PBEsol+DMFT at 600 K with a fixed double counting, paramagnetic run on Ni₉Ge (P4/mmm), double counting: fixed, bands: pbesol, kelvin: 600 finished: charge gap of the paramagnetic DMFT solution = 0.0 eV, effective mass enhancement from dynamical mean-field theory = 2.01, DMFT Sommerfeld coefficient per mole of formula units = 138.4 mJ/(mol K²), largest PM-state long-lived site magnetic moment along one axis calculated with DMFT = 0.31 μB, largest instantaneous local magnetic moment along one axis from DMFT = 1.05 μB
r2SCAN+DMFT at 600 K with a fixed double counting, paramagnetic run on PtNi (Pmma), double counting: fixed, bands: r2scan, kelvin: 600 finished: charge gap of the paramagnetic DMFT solution = 0.0 eV, largest PM-state long-lived site magnetic moment along one axis calculated with DMFT = 0.30 μB, largest instantaneous local magnetic moment along one axis from DMFT = 1.05 μB; vs expt.: Pt0.5Ni0.5 (alloy, disordered fcc, Fm-3m): band gap = 0 eV (a metal, no gap)
PBEsol+DMFT at 600 K with a fixed double counting, paramagnetic run on Co₅Ta₃B₂ (P4/mbm), double counting: fixed, bands: pbesol, kelvin: 600 finished: charge gap of the paramagnetic DMFT solution = 0.0 eV, effective mass enhancement from dynamical mean-field theory = 1.57, DMFT Sommerfeld coefficient per mole of formula units = 50.5 mJ/(mol K²), largest PM-state long-lived site magnetic moment along one axis calculated with DMFT = 0.46 μB, largest instantaneous local magnetic moment along one axis from DMFT = 1.49 μB
PBEsol+DMFT at 600 K with a fixed double counting, paramagnetic run on AlNiCu₂Se₄ (I4̄), double counting: fixed, bands: pbesol, kelvin: 600 finished: charge gap of the paramagnetic DMFT solution = 0.0 eV, effective mass enhancement from dynamical mean-field theory = 1.45, DMFT Sommerfeld coefficient per mole of formula units = 19.7 mJ/(mol K²), largest PM-state long-lived site magnetic moment along one axis calculated with DMFT = 0.47 μB, largest instantaneous local magnetic moment along one axis from DMFT = 1.12 μB
PBEsol+DMFT at 600 K with a fixed double counting, paramagnetic run on Ti4Cr2AlSn (P-4m2), double counting: fixed, bands: pbesol, kelvin: 600 finished: charge gap of the paramagnetic DMFT solution = 0.0 eV, effective mass enhancement from dynamical mean-field theory = 2.45, DMFT Sommerfeld coefficient per mole of formula units = 69.5 mJ/(mol K²), long-time μ_loc (DMFT) = 1.72 μB, instantaneous local moment from dynamical mean-field theory = 2.75 μB
r2SCAN+DMFT at 600 K with a fixed double counting, paramagnetic run on MnTa₈B₁₈ (R3̄m), double counting: fixed, bands: r2scan, kelvin: 600 finished: charge gap of the paramagnetic DMFT solution = 0.0 eV, long-time μ_loc (DMFT) = 2.21 μB, instantaneous local moment from dynamical mean-field theory = 2.79 μB
PBEsol+DMFT at 600 K with a fixed double counting, paramagnetic run on TlCu3Ti2S5 (P-6m2), double counting: fixed, bands: pbesol, kelvin: 600 finished: charge gap of the paramagnetic DMFT solution = 0.0 eV, effective mass enhancement from dynamical mean-field theory = 1.82, DMFT Sommerfeld coefficient per mole of formula units = 63.0 mJ/(mol K²), largest PM-state long-lived site magnetic moment along one axis calculated with DMFT = 0.81 μB, largest instantaneous local magnetic moment along one axis from DMFT = 1.65 μB
r2SCAN+DMFT at 600 K with a fixed double counting, paramagnetic run on Mn₃MoC (P4/mmm), double counting: fixed, bands: r2scan, kelvin: 600 finished: charge gap of the paramagnetic DMFT solution = 0.0 eV, long-time μ_loc (DMFT) = 3.29 μB, instantaneous local moment from dynamical mean-field theory = 3.56 μB